First-principles data

| Compound | Space group | Case | Functional | Remark | Result |
|---|---|---|---|---|---|
| Mo5W2Ta | I4/mmm | Zr substituting for W, 1 of 8 replaced | r2SCAN+SOC | - | N(E) within ~0.4 eV of EF 0.457 states/eV per atom |
| Hf3Si2 | P4/mbm | Au substituting for Si, 1 in 12 | vdW-DF2 | - | substitutional energy 1.0 eV |
| Ra2AsI | R-3m | - | r2SCAN+D3(BJ)-ATM | doubtful | hole eff. mass (directional harmonic avg.) 1.384 m₀ |
| ZrHfCu4Te6 | Cm | - | MACE-MPA-0 (machine-learned potential) | - | Hill shear modulus 18.13 GPa; Young's modulus (Voigt–Reuss–Hill average) 45.60 GPa; maximum zone-centre phonon frequency ω_max of the modelled cell 199.3 1/cm; formation energy referenced to the C2/m phases of Cu2HfTe3 and Cu2ZrTe3 -0.399 meV/atom; ν (Hill average) 0.258; longitudinal sound velocity vl (polycrystalline) 2.825 km s⁻¹ |
| GaCsSe2(100) surface | C2/c | 10.5 Å thick | HSE06 | - | calculated smallest valence-to-conduction band gap at the same k-point 3.023 eV |
| ZnZrHfMg | P4mm | W substituting for Hf, 1 of 8 replaced | BLYP | - | N(E) within ~0.4 eV of EF 0.761 states/eV per atom |
| WZnAl2 | I-4m2 | (100) surface, 5.5 Å film | LDA | doubtful: it includes the strain energy of another functional's geometry | surface formation energy 2.5 J m⁻² |
| Y4CTe2(001) surface | C2/m | 21.8 Å thick | MS-PBEl | - | vacuum work function 2.6 eV |
| LaCaSe2(001) surface | I4_1/amd | 14.8 Å thick | HSE06 | - | vacuum work function 2.2 eV |
| TiZrSe2Te2 | - | P substituting for Te (site 4 of 4) in a sheet, 1 of 12 replaced | HSE06 | doubtful: it includes the strain energy of another functional's geometry | substitutional energy 0.9 eV |
| Al2PAs | R3 | Si substituting for P (site 1 of 2), 1 in 8 | HSE06 | - | calculated maximum gap around the Fermi energy 0.844 eV; calculated gap between the highest occupied and lowest unoccupied levels 0.000 eV |
| Sn3Ge3Si2 | R3m | neutral Sn vacancy (next to 1 Ge and 3 Sn), 32-atom supercell | r2SCAN | - | N(E) within ~0.4 eV of EF 0.223 states/eV per atom |
| Cr3KO8 | P-1 | neutral O vacancy (site 1 of 3), 36-atom cell, μi = μi(pure element) | r2SCAN | - | E_f 4.1 eV |
| Al3Cu2NiZrSc2 | Amm2 | - | r2SCAN | - | unit-cell edge length a 3.741 Å; unit-cell parameter b 11.70 Å; length of lattice vector c 6.699 Å |
| Sr4BaO5(010) surface | C2/m | 7.3 Å thick | HISS | - | calculated smallest valence-to-conduction band gap at the same k-point 3.284 eV |
| LuZrCoNiAl | Pmm2 | - | r2SCAN | - | ρ 8.209 g/cm^3; mean distance to the closest neighbouring atom 2.534 Å; unit-cell edge length a 4.088 Å; unit-cell parameter b 5.250 Å; length of lattice vector c 7.743 Å; average distance from Lu to its 15 nearest neighbors 3.056 Å |